When the Mo₂N(001) slab (β phase, Mo/N termination) with Mo(NH)(OH)Cl adsorbed is calculated with rev-vdW-DF2, the internal N-H bond length of the adsorbate is 1.02 angstrom, the internal Mo-O bond length of the adsorbate is 2.05 angstrom and the internal O-H bond length of the adsorbate is 0.98 angstrom.